Calculated properties

Formula	Symmetry	Case	Functional	Remark	Smallest-magnitude principal value of the ³¹P hyperfine tensor [MHz]	Intermediate-magnitude principal value of the ³¹P hyperfine tensor [MHz]	³¹P A-tensor principal component of greatest magnitude [MHz]
zincblende InP	-	complex of a P antisite on the In site and substitutional N on the P site (P(In)–N(P)), charge +1, spin 1/2, about C3v symmetry, nucleus: P with 3 P at 2.26 Å, part of the defect, 3.23 Å from the atom with the most spin	HSE	this charge is never the stable one; the isotropic part lacks core polarization	355	355	404
zinc-blende GaP	F-43m	As on Ga's site, charge -1, spin 1/2, about C3v symmetry, nucleus: P with 4 Ga at 2.35 to 2.36 Å, 5.39 Å from the atom with the most spin, mean of 3 alike	HSE	the isotropic part lacks core polarization	45.7	47.0	55.8